First-principles data

When Mn4Ru2Al3Ga3 in I4/mmm is calculated with optB88-vdW (remark: doubtful: it includes the strain energy of another functional's geometry), the enthalpy of mixing ΔH_mix from the P4/mmm end members Mn2RuAl3 and Mn2RuGa3 is -1.067 meV atom⁻¹.